pristine Al(111), surface Al atom (bonded to 6 Al, and to Cl of the adsorbate; 0.3 Å above the adsorbate-free surface's top heavy atom) beside the adsorbed product of the step MoCl5 → MoCl4* + Cl*, surface coverage 0.91 nm⁻² | r2SCAN+rVV10 (remark: the product may have lower forms) | smallest bond length d(Al–Al) 2.82 Å | longest Al–Al bond 2.87 Å | Al–Cl(ads) bond length 2.18 Å